r2SCAN gives the (0 0 1) surface plane of ZrVP (Pnma) (top layer Zr, then P) an electron work function of 3.80 eV.

r2SCAN gives the (1 0 1) surface plane of Ge3Si (P-4m2) (top layer 2 Ge, then GeSi) an electron work function of 4.94 eV.

r2SCAN gives the (10-10) surface plane of hexagonal ReB2 (top layer ReB2, then ReB2) an electron work function of 4.74 eV.

r2SCAN gives the (1 0 0) surface plane of Ba2SmCu3O6 (P4/mmm) (top layer Cu0.5O (out of Cu3O4), then Ba2SmO2) an electron work function of 3.79 eV.

r2SCAN predicts that the (1 0 0) surface plane of Zr2Te (Pnma) (top layer Te, then Zr and Zr) has an electron work function of 3.79 eV.

r2SCAN predicts that the (111) surface of Pd2ZrIn (Fm-3m) (ending in half a plane of In over Pd) has an electron work function of 4.55 eV.

r2SCAN predicts that the (1 1 1) surface plane of Mn3ZnC (Pm-3m) (top layer C, then Mn3Zn) has an electron work function of 5.12 eV.

r2SCAN predicts that the (1 0 0) surface plane of Zr3ZnIn2 (P4/mmm) (top layer ZnIn2, then 3 Zr) has an electron work function of 4.25 eV.

r2SCAN predicts that the (0001) surface plane of NdPt5 (P6/mmm) (top layer 3 Pt, then NdPt2) has an electron work function of 5.46 eV.

r2SCAN predicts that the (2 0 -1) surface plane of NbP2 (C2/m) (top layer P, then P and Nb) has an electron work function of 5.08 eV.

r2SCAN+rVV10 predicts that the (0001) surface plane of Ag3VSe3S (R3m) (top layer 3 Ag, then S) has an electron work function of 5.96 eV.

r2SCAN predicts that the (110) surface of RhSn2 (I4/mcm) (ending in Sn over 2 Rh) has an electron work function of 4.48 eV.